DFT results

When cubic Ac2TlIn (space group Fm-3m) is calculated with r2SCAN, the mean Bader basin volume (Ac) is 30.7 Å³, the mean Bader basin volume (Tl) is 38.8 Å³ and the mean Bader basin volume (In) is 39.5 Å³. When NiAu4Zn5 (space group P4/mmm) is calculated with r2SCAN, the mean Bader basin volume (Ni) is 12.6 Å³, the mean Bader basin volume (Au) is 19.7 Å³ and the mean Bader basin volume (Zn) is 11.3 Å³. When CaY2AgAu2Al3 (space group Amm2) is calculated with r2SCAN, the mean Bader basin volume (Ca) is 13.3 Å³, the mean Bader basin volume (Y) is 16.0 Å³, the mean Bader basin volume (Ag) is 29.9 Å³, the mean Bader basin volume (Au) is 33.1 Å³ and the mean Bader basin volume (Al) is 16.1 Å³. When tetragonal Pd4PtCu5 (space group P4/mmm) is calculated with r2SCAN, the mean Bader basin volume (Pd) is 15.5 Å³, the mean Bader basin volume (Pt) is 17.2 Å³ and the mean Bader basin volume (Cu) is 10.6 Å³. We ran r2SCAN+rVV10 on C8H4ClNO2Te (space group P21/c) and found that its mean Bader basin volume (C) is 10.1 Å³, its mean Bader basin volume (H) is 6.1 Å³, its mean Bader basin volume (O) is 14.2 Å³, its mean Bader basin volume (N) is 13.0 Å³, its mean Bader basin volume (Te) is 30.9 Å³ and its mean Bader basin volume (Cl) is 32.3 Å³. When tetragonal ZrFeAl5 (space group P4/mmm) is calculated with r2SCAN, the mean Bader basin volume (Zr) is 16.0 Å³, the mean Bader basin volume (Fe) is 29.8 Å³ and the mean Bader basin volume (Al) is 13.5 Å³. When AlPaGeO6 (space group P-31c) is calculated with r2SCAN, the mean Bader basin volume (Al) is 3.1 Å³, the mean Bader basin volume (Pa) is 15.6 Å³, the mean Bader basin volume (Ge) is 5.9 Å³ and the mean Bader basin volume (O) is 12.4 Å³. When La2IrAu (space group R-3m) is calculated with r2SCAN, the mean Bader basin volume (La) is 22.5 Å³, the mean Bader basin volume (Ir) is 32.0 Å³ and the mean Bader basin volume (Au) is 34.9 Å³. We ran r2SCAN on Ti6NiS2 (space group P-62m) and found that its mean Bader basin volume (Ti) is 11.8 Å³, its mean Bader basin volume (Ni) is 19.4 Å³ and its mean Bader basin volume (S) is 19.9 Å³. We ran r2SCAN on cubic Ca4Ni (space group Pm-3m) and found that its mean Bader basin volume (Ca) is 27.2 Å³ and its mean Bader basin volume (Ni) is 64.4 Å³. When tetragonal Li2SrSnS4 (space group I-42m) is calculated with r2SCAN, the mean Bader basin volume (Li) is 3.9 Å³, the mean Bader basin volume (Sr) is 19.6 Å³, the mean Bader basin volume (Sn) is 16.9 Å³ and the mean Bader basin volume (S) is 33.8 Å³. When Y4SiTe3 (space group P2/c) is calculated with r2SCAN+rVV10, the mean Bader basin volume (Y) is 16.9 Å³, the mean Bader basin volume (Si) is 35.7 Å³ and the mean Bader basin volume (Te) is 40.7 Å³.